Calculated properties

## a-SiO₂ functionalized with OH at 4.1 groups/nm², C atom (in a molecule with no bond to the surface; bonded to 3 H and C; one of 2 alike) of intact adsorbed SiMe3(NEt2), coverage 0.69 × 10¹⁴ cm⁻²
r2SCAN ΔSCF on r2SCAN+rVV10 geometries results
remark: not checked against measurements; one small patch, and a learned potential made the glass; the surface is metastable, as it has a lower form; at best metastable, as a reacted form is lower
core-level C 1s binding-energy shift (relative to C bonded to 3 H and C in gaseous SiMe3(NEt2)): 0.48 eV
initial-state part of the C 1s shift (relative to C bonded to 3 H and C in gaseous SiMe3(NEt2)): 0.97 eV
final-state (screening) part of the C 1s shift (relative to C bonded to 3 H and C in gaseous SiMe3(NEt2)): -0.49 eV

## amorphous Si₃N₄ bearing 4.3 NH₂ groups and 4.3 NH groups per square nanometer, C atom (bonded to 3 H and C) of intact adsorbed BuNH2, coverage 0.86 × 10¹⁴ cm⁻²
r2SCAN ΔSCF on r2SCAN+rVV10 geometries results
remark: not checked against measurements; one small patch, and a learned potential made the glass; the surface is metastable, as it has a lower form; a bond of the surface opens
core-level C 1s binding-energy shift (relative to C bonded to 3 H and C in gaseous BuNH2): -0.46 eV
initial-state part of the C 1s shift (relative to C bonded to 3 H and C in gaseous BuNH2): 0.30 eV
final-state (screening) part of the C 1s shift (relative to C bonded to 3 H and C in gaseous BuNH2): -0.76 eV